{"compound": "orthorhombic Hf1 O2", "space_group": "No. 29", "system": "Al(Hf)-Sc(Hf) associate", "method": "DFT (r2SCAN)", "remark": "the host may rearrange around Al_Hf–Sc_Hf(0)", "metastable (0/1−) charge transition level above the VBM [eV]": 0.74}
{"compound": "baddeleyite (ZrO2)", "system": "La(Zr)-Y(Zr) associate", "method": "DFT (r2SCAN)", "metastable (0/1−) charge transition level above the VBM [eV]": 0.27, "metastable (1−/2−) charge transition level above the VBM [eV]": 0.39}